DFT results

L12 LaTl3 (space group Pm-3m) / DFT (PBE) (remark: doubtful) / density of states within about 0.2 eV of the Fermi level: 0.515 states/eV per atom / mean Fermi velocity: 5.788 10⁵ m/s
Lu2Sc2Si3 (space group No. 187) / PW91 / density of states within about 0.2 eV of the Fermi level: 0.777 states/eV per atom
SrCa6Ge (space group No. 123), at the lattice parameters of SrCa6Pb / DFT-LDA (remark: doubtful: the k-mesh, or the interpolation on it, may be too coarse) / density of states within about 0.2 eV of the Fermi level: 0.822 states/eV per atom
Cr3GaB4 (space group No. 47), biaxial ε_∥ = +3.6%, (001) plane / DFT-LDA / density of states within about 0.2 eV of the Fermi level: 0.605 states/eV per atom
TiMo (space group No. 74) / DFT (PBE) / density of states within about 0.2 eV of the Fermi level: 1.253 states/eV per atom / mean Fermi velocity: 3.253 10⁵ m/s / Drude plasma energy (mean over directions): 5.171 eV / resistivity times mean free path, ρλ (mean over directions): 7.415 10⁻¹⁶ Ω m²
LiPd2Sn (space group No. 225) / DFT (PBEsol) / density of states within about 0.2 eV of the Fermi level: 0.398 states/eV per atom / mean Fermi velocity: 8.648 10⁵ m/s
RhCo2Ni (space group No. 25) / DFT (PBEsol) / density of states within about 0.2 eV of the Fermi level: 1.001 states/eV per atom / mean Fermi velocity: 2.744 10⁵ m/s / spin polarisation near the Fermi level: -45.50 % / largest spin moment on one atom: 1.933 μB
Cs2CdPbH6 (space group No. 225) / MS2 / density of states within about 0.2 eV of the Fermi level: 0.072 states/eV per atom
Co2PtSi6 (space group No. 164), at the lattice parameters of Co2NiSi6 / r2SCAN meta-GGA / density of states within about 0.2 eV of the Fermi level: 0.204 states/eV per atom
IrNiSi2 (space group No. 31) / DFT (PBEsol) / density of states within about 0.2 eV of the Fermi level: 0.173 states/eV per atom
tetragonal CsO2 (space group I4/mmm), -2% biaxial strain in the (001) plane / DFT (PBEsol) / density of states within about 0.2 eV of the Fermi level: 2.162 states/eV per atom / mean Fermi velocity: 1.055 10⁵ m/s / energy relative to the unstrained cell: 3.513 meV/atom / mean in-plane stress, positive in tension: -1.300 GPa
ZrSe2 (space group P63/mmc) / rVV10 (remark: doubtful) / density of states within about 0.2 eV of the Fermi level: 0.229 states/eV per atom